Calculated properties

When YSnVS₅ in No. 6 is calculated with r2SCAN+rVV10, the mass density is 4.18 g cm⁻³, the decomposition energy (negative if stable) is 61 meV per atom, the atomisation energy per atom is 4.80 eV/atom and the Fermi-level density of states is 0.12 per eV per atom.